PET-OMat-S (machine-learned potential) gives a palladium-on-calcium substitution (PdCa) in K2NiF4-type C2S (1 in every 10 substituted) a substitution energy of 7.31 eV.
DFT-LDA predicts that a chromium-on-calcium substitution (CrCa) in triclinic CaGe2O5 (1 in every 4 substituted) (remark: doubtful: it includes the strain energy of another functional's geometry) has a substitution energy of 5.58 eV.
DFT (PBEsol) predicts that a niobium-on-zirconium substitution (NbZr) in a sheet of ZrHf2S4Se2 (1 in every 4 substituted) has a substitution energy of 2.06 eV.
BEEF-vdW predicts that a tin-on-bismuth substitution (SnBi) in Bi2Ba2O2Se3 [C2/m] (1 in every 6 substituted) (remark: doubtful: it includes the strain energy of another functional's geometry) has a substitution energy of 0.37 eV.
BEEF-vdW gives an iron-on-molybdenum substitution (FeMo) (site 1 of 3) in ordered MoS0.5Te1.5 [P-6m2] (1 in every 12 substituted) a substitution energy of 2.52 eV.
r2SCAN+SOC gives a platinum-on-palladium substitution (Pt_Pd) (15-fold site) in Pd4V3 [Cmmm] (1 in every 16 substituted) a substitution energy of -0.48 eV.
r2SCAN+D3(BJ) gives a germanium-on-silicon substitution (GeSi) in orthorhombic beryllium silicon nitride (1 in every 8 substituted) (remark: doubtful: it includes the strain energy of another functional's geometry) a substitution energy of 2.67 eV.
DFT (r2SCAN) gives a platinum-on-silicon substitution (PtSi) (6-fold site) in benitoite-type BaSi4O9 (1 in every 8 substituted) a substitution energy of 7.36 eV.
BEEF-vdW predicts that a magnesium-on-zinc substitution (MgZn) in ZnHf4N3 [P6_3/mmc] (1 in every 6 substituted) (remark: doubtful: it includes the strain energy of another functional's geometry) has a substitution energy of 0.56 eV.
r2SCAN+D3(BJ)-ATM gives a scandium-on-aluminum substitution (ScAl) in Al2Pd [Fm-3m] (1 in every 16 substituted) a substitution energy of 0.04 eV.
DFT (r2SCAN) gives Zn substituting for Sc in AlB2-type ScB2 [P6/mmm] (1 in 8) a substitution energy of 3.65 eV.
DFT (r2SCAN) predicts that Ge substituting for Sb in Sr2ZnSb2 [Ibam] (1 in 12) has a substitution energy of 1.61 eV.
hybrid DFT (HSE06) gives a cadmium-on-gallium substitution (CdGa) in SnAl3Ga2Ba5 [P-6m2] (1 in every 6 substituted) a substitution energy of 0.58 eV.
hybrid DFT (HSE06) gives a mercury-on-zinc substitution (HgZn) in stannite InZn2CuS4 (1 in every 8 substituted) (remark: doubtful: it includes the strain energy of another functional's geometry) a substitution energy of 1.53 eV.
PET-OMat-S (machine-learned potential) predicts that As substituting for Nb in cubic perovskite BaNbO3 [Pm-3m] (1 in 7) has a substitution energy of 4.18 eV.
r2SCAN+rVV10 predicts that a tin-on-titanium substitution (SnTi) in GaTiF6 [R-3] (1 in every 4 substituted) (remark: doubtful: the run may have ended in a false, metastable or unconverged electronic or spin state) has a substitution energy of 4.10 eV.